Crystal & System & Functional & Remark & Formation energy of the defect in the -1 charge state [eV] \\
\hline
one N atom replacing one O atom in amorphous In-Ga-Zn oxide (In:Ga:Zn atomic ratio 3:1:1) & O site originally coordinated by Ga (1.83 Å) and two In (2.07, 2.20 Å), E$_F$ at the CBM, referenced to ½N$_2$ and ½O$_2$ & r²SCAN & a learned potential made the glass; not checked against measurements, and a related check on crystals missed; one site in one model; in a larger cell the conduction band may take its electrons & 4.56 \\